{"compound": "ordered Hf₀.₅Zr₀.₅O₂", "space_group": "Pc, no. 7", "system": "F_O–Sr_Hf complex, polar orthorhombic phase, Hf and Zr in alternate (001) planes, charge 0, spin 1/2, on the O site with 2 Hf and 1 Zr at a mean 2.11 Å, about C1 symmetry, nucleus: F with 1 Zr at 2.15 Å, 1 Hf at 2.17 Å, 1 Sr at 2.25 Å and 1 O at 2.35 Å, part of the defect, 5.23 Å from the atom with the most spin", "method": "PBEsol on HSE06 geometries", "remark": "this charge is never the stable one; the defect's images may have set the spin's place", "∫(ρ↑ − ρ↓) dV over the atom's Voronoi cell [electrons]": 0.001}
{"compound": "rearranged form of bare β-Si3N4(0001), after replacing 1.3 N per nm² by 3 Br each", "system": "reaction N(surface) + 3/2 Br2(g) → 3 Br(surface) + 1/2 N2(g), 1.50 nm² cell", "method": "r²SCAN+rVV10", "remark": "not checked against measurements; a rebuilt layer, which a real surface needn't reach; its edge-sharing tetrahedra may be unusually reactive", "cumulative average reaction energy up to this coverage, starting from zero [eV]": -7.75}
{"compound": "Sb_2 cluster on H-terminated 4H-SiC(0001) (one H per top-layer Si atom)", "system": "most stable cluster geometry obtained, surface reaction not included", "method": "rev-vdW-DF2", "remark": "the same calculation in r2SCAN+rVV10 missed its lab check", "binding energy per atom relative to free atoms (positive = bound) [eV]": 1.78}
{"compound": "c-BN", "system": "point defect H_N, charge state +1, 1 unpaired electron", "method": "r²SCAN + T-matrix", "remark": "not checked against measurements; the defect's scattering is probably a little low; a charged defect's resonance can depend on the cell's size; leaves out scattering by the defect's spin or reorientation", "lowest phonon resonance frequency (sharp or broad resonance) in the scattering phase shifts [THz]": 9.2}
{"compound": "A-La₂O₃", "system": "point defect Oᵢ, total spin moment of 0 μB in the +2 charge state and 1 μB in the +1 charge state, with a metastable structure in the +1 charge state", "method": "HISS", "remark": "one charge is never the lowest (negative U); one vibration describes it poorly; the host also self-traps holes; from an extrapolated curve; such barriers missed their lab check, and real ones can be far lower", "E_b (Marcus), hole capture, q = +1 [eV]": 0.31}
{"compound": "amorphous In-Ga-Zn oxide (In:Ga:Zn = 4:1:1)", "system": "In atom (bonded to 6 O; 3.97 Å from the defect) at interstitial H (charge +1; as a hydroxyl; nearest metals In at 2.6 Å, In at 2.7 Å, In at 2.7 Å, In at 3.0 Å and In at 3.1 Å)", "method": "LAK on r²SCAN geometries", "remark": "such values missed their lab check, which had only other elements; a learned potential made the glass", "¹¹⁵In quadrupolar coupling constant C_Q [MHz]": 227}
{"compound": "amorphous-phase MgSiO₃", "system": "reaction Mg-O + NH3 → Mg-NH2 + H-O of one molecule with one Mg-O bond, one representative site: d(Mg–O) = 2.09 Å, attacked Mg neighbors 5 O, leaving O neighbors 1 Si + 3 Mg, ∠Mg–O–X = 91°, 95°, 104° from this bond", "method": "PBE0-D3(BJ) on r²SCAN+rVV10 geometries", "remark": "not checked against measurements; a learned potential made the glass; other bonds change too; the search is unsure in glasses with a metal", "E(pre-reaction complex) − E(empty glass) − E(free molecule) [eV]": 1.78}
{"compound": "wurtzite ZnO", "space_group": "P6₃mc, no. 186", "system": "point defect Os_Zn, charge +1, spin 3/2, about Cs symmetry, nucleus: Os with 5 O at 1.96 to 2.25 Å, part of the defect and with the most spin", "method": "r²SCAN on HSE06 geometries", "remark": "the ground state is unsure", "∫(ρ↑ − ρ↓) dV over the atom's Voronoi cell [electrons]": 2.105}